We ran r2SCAN on K2HfB2O6 (space group R-3m) and found that its electron mass (in the ab plane) is 0.83 m_e and its electron mass (along c) is 1.2 m_e.

When lanthanum chromium oxide (space group Imma) is calculated with r2SCAN+U, the electron mass (along b) is 0.64 m_e, the electron mass (along c) is 1.5 m_e and the electron mass (along a) is 1.5 m_e.